Computed values

monoclinic Zr7C2N5 (#12), neutral N vacancy (site 1 of 3), 42-atom host supercell by DFT (r2SCAN) -> mean outward relaxation of the nearest neighbours around the defect 0.053 angstrom, displacement d_max of the most displaced host atom 0.060 angstrom
monoclinic VMo2NbS8 (#8), neutral S vacancy (site 8 of 8), 24-atom host supercell by rVV10 -> mean outward relaxation of the nearest neighbours around the defect 0.135 angstrom, displacement d_max of the most displaced host atom 0.481 angstrom
monoclinic tin sesquiselenide (#9), neutral Sn vacancy (4-fold site), 30-atom host supercell by DFT (r2SCAN) -> mean outward relaxation of the nearest neighbours around the defect -0.377 angstrom, displacement d_max of the most displaced host atom 1.464 angstrom
tetragonal La8Ge5Te (#82), neutral La vacancy (9-fold site), 28-atom host supercell by DFT (r2SCAN) -> mean outward relaxation of the nearest neighbours around the defect -0.008 angstrom, displacement d_max of the most displaced host atom 0.459 angstrom
tetragonal Sr2Rh4AgSn3 (#115), neutral Rh vacancy (site 1 of 3), 30-atom host supercell by DFT (r2SCAN) -> mean outward relaxation of the nearest neighbours around the defect -0.139 angstrom, displacement d_max of the most displaced host atom 0.163 angstrom
rhombohedral LiCaCl3 (#161), neutral Ca vacancy, 40-atom host supercell by DFT (r2SCAN) -> mean outward relaxation of the nearest neighbours around the defect 0.090 angstrom, displacement d_max of the most displaced host atom 0.659 angstrom
orthorhombic Mn2Au3 (#69), neutral Mn-on-Au antisite (14-fold site), 30-atom host supercell by DFT-PBEsol -> mean outward relaxation of the nearest neighbours around the defect -0.026 angstrom, displacement d_max of the most displaced host atom 0.127 angstrom
TiRuAl5 (P4/mmm), neutral Ru-on-Al antisite (11-fold site), 28-atom cell by DFT (r2SCAN) -> mean outward relaxation of the nearest neighbours around the defect -0.025 angstrom, displacement d_max of the most displaced host atom 0.140 angstrom
Sn8Ge2S9Se (P1), neutral Se-on-S antisite (site 2 of 9), 40-atom cell by DFT-PBEsol -> mean outward relaxation of the nearest neighbours around the defect 0.057 angstrom, displacement d_max of the most displaced host atom 0.103 angstrom
CsZn2BO3Cl2 (R32), neutral Cs vacancy, 36-atom cell by DFT (r2SCAN) -> mean outward relaxation of the nearest neighbours around the defect 0.010 angstrom, displacement d_max of the most displaced host atom 0.052 angstrom
tetragonal Ca2Pd3AuAs4 (#115), neutral As vacancy (site 2 of 3), 40-atom host supercell by DFT (r2SCAN) -> mean outward relaxation of the nearest neighbours around the defect -0.026 angstrom, displacement d_max of the most displaced host atom 0.127 angstrom
tetragonal Ca2Cu3ZnGa4 (#115), neutral Ga-on-Cu antisite (5-fold site), 30-atom host supercell by DFT (r2SCAN) -> mean outward relaxation of the nearest neighbours around the defect 0.073 angstrom, displacement d_max of the most displaced host atom 0.264 angstrom
rhombohedral CoCu2Al4 (#166), neutral Al-on-Cu antisite, 28-atom host supercell by DFT (r2SCAN) -> mean outward relaxation of the nearest neighbours around the defect 0.037 angstrom, displacement d_max of the most displaced host atom 0.085 angstrom
rhombohedral HfZr5NbN7 (#160), neutral Hf-on-Zr antisite (site 1 of 5), 42-atom host supercell by DFT (r2SCAN) -> mean outward relaxation of the nearest neighbours around the defect -0.048 angstrom, displacement d_max of the most displaced host atom 0.067 angstrom
orthorhombic ScCuZrSe4 (#74), neutral Se vacancy (next to 1 Cu, 1 Sc and 2 Zr), 28-atom host supercell by DFT (r2SCAN) -> mean outward relaxation of the nearest neighbours around the defect 0.445 angstrom, displacement d_max of the most displaced host atom 0.725 angstrom
Hf2PtS4Se2 (P3m1), neutral Se-on-S antisite (site 1 of 4), 36-atom cell by r²SCAN+D3(BJ) -> mean outward relaxation of the nearest neighbours around the defect 0.028 angstrom, displacement d_max of the most displaced host atom 0.032 angstrom
orthorhombic ZrPdSb (#62), neutral Pd-on-Zr antisite, 24-atom host supercell by DFT (r2SCAN) -> mean outward relaxation of the nearest neighbours around the defect 0.014 angstrom, displacement d_max of the most displaced host atom 0.183 angstrom
tetragonal MgMnSi (#129), neutral Mg vacancy, 24-atom host supercell by DFT-PBEsol -> mean outward relaxation of the nearest neighbours around the defect -0.004 angstrom, displacement d_max of the most displaced host atom 0.134 angstrom
rhombohedral Pd3AuSn2Sb6 (#148), neutral Pd-on-Sn antisite, 24-atom host supercell by DFT (r2SCAN) -> mean outward relaxation of the nearest neighbours around the defect -0.316 angstrom, displacement d_max of the most displaced host atom 1.348 angstrom
Cu2Sb-type manganese aluminum germanide (#129), neutral Mn vacancy, 24-atom host supercell by DFT (r2SCAN) -> mean outward relaxation of the nearest neighbours around the defect -0.036 angstrom, displacement d_max of the most displaced host atom 0.081 angstrom
orthorhombic ZrSSe (#31), neutral S vacancy (site 2 of 2), 24-atom host supercell by r²SCAN+D3(BJ) -> mean outward relaxation of the nearest neighbours around the defect 0.060 angstrom, displacement d_max of the most displaced host atom 0.095 angstrom
Ti3Ga5 (Pmmm), neutral Ga vacancy (site 1 of 4), 32-atom cell by DFT (r2SCAN) -> mean outward relaxation of the nearest neighbours around the defect -0.049 angstrom, displacement d_max of the most displaced host atom 0.137 angstrom
La2PtZn3Ga4 (P-4m2), neutral Zn-on-La antisite, 30-atom cell by DFT (r2SCAN) -> mean outward relaxation of the nearest neighbours around the defect 0.001 angstrom, displacement d_max of the most displaced host atom 0.190 angstrom
trigonal RuIrPd (#156), neutral Ir vacancy (site 1 of 2), 54-atom host supercell by DFT (r2SCAN) -> mean outward relaxation of the nearest neighbours around the defect -0.035 angstrom, displacement d_max of the most displaced host atom 0.071 angstrom
tetragonal CsZn4As3 (#123), neutral As vacancy (4-fold site), 32-atom host supercell by DFT (r2SCAN) -> mean outward relaxation of the nearest neighbours around the defect -0.196 angstrom, displacement d_max of the most displaced host atom 0.200 angstrom
rhombohedral Co3AuSb12 (#148), neutral Co-on-Sb antisite (next to 1 Au, 1 Co and 2 Sb), 32-atom host supercell by DFT (r2SCAN) -> mean outward relaxation of the nearest neighbours around the defect -0.122 angstrom, displacement d_max of the most displaced host atom 0.254 angstrom
orthorhombic Ti3Nb2Ru6Al (#25), neutral Al-on-Nb antisite (site 2 of 2), 24-atom host supercell by DFT (r2SCAN) -> mean outward relaxation of the nearest neighbours around the defect -0.002 angstrom, displacement d_max of the most displaced host atom 0.087 angstrom
trigonal FeCoAl (#156), neutral Co vacancy (14-fold site), 36-atom host supercell by DFT (r2SCAN) -> mean outward relaxation of the nearest neighbours around the defect -0.009 angstrom, displacement d_max of the most displaced host atom 0.109 angstrom
hexagonal trititanium aluminide (#194), neutral Al-on-Ti antisite, 24-atom host supercell by DFT (r2SCAN) -> mean outward relaxation of the nearest neighbours around the defect -0.005 angstrom, displacement d_max of the most displaced host atom 0.060 angstrom
hexagonal MnCo6P4 (#187), neutral P vacancy (6-fold site), 33-atom host supercell by DFT (r2SCAN) -> mean outward relaxation of the nearest neighbours around the defect 0.020 angstrom, displacement d_max of the most displaced host atom 0.392 angstrom
tetragonal HfZrAu2 (#99), neutral Au vacancy (next to 8 Au, 2 Hf and 4 Zr), 32-atom host supercell by DFT (r2SCAN) -> mean outward relaxation of the nearest neighbours around the defect -0.028 angstrom, displacement d_max of the most displaced host atom 0.053 angstrom
monoclinic Ta3In2Se6 (#5), neutral In-on-Ta antisite (site 2 of 2), 33-atom host supercell by DFT-PBEsol -> mean outward relaxation of the nearest neighbours around the defect 0.113 angstrom, displacement d_max of the most displaced host atom 0.172 angstrom